Simulation summary

crystal, symmetry, system, method, result
B2 MgAg, -, +3% biaxial strain in the (001) plane, PET-OMAD-S (machine-learned potential), lowest optical phonon at the zone centre (negative if imaginary) 196.4 cm⁻¹
GeSiN2O, Cm, "-3.6% biaxial strain in the (001) plane, other dimensions held", PBEsol, mean distance to the nearest neighbour 1.693 Å; longest distance from Ge to its first shell of neighbours 1.828 Å
ZrGe2SiO8, P2/m, -, SevenNet-l3i5 (machine-learned potential), formation energy -2.1 eV/atom
CdI2-type HfSe2, -, -, PET-OMAD-S+D3(BJ) (machine-learned potential), volume 23 Å³/atom